Simulation summary

r2SCAN predicts that cubic Pd3CaSe4 (space group Pm-3n) has a magnetic moment per atom of 0.00 μ_B/atom.
r²SCAN+rVV10 gives triclinic Ni3CrO12Se2 (space group P-1) a magnetic moment per atom of 0.00 μ_B/atom.
HSE06 predicts that Ba7Cu8PdSi16O48 (space group P1) (remark: the magnetic order is undecided) has a magnetic moment per atom of 0.00 μ_B/atom.
r2SCAN gives Ho2ScHfRe4Os4 (space group P3m1) (remark: 4f moments left out) a magnetic moment per atom of 0.00 μ_B/atom.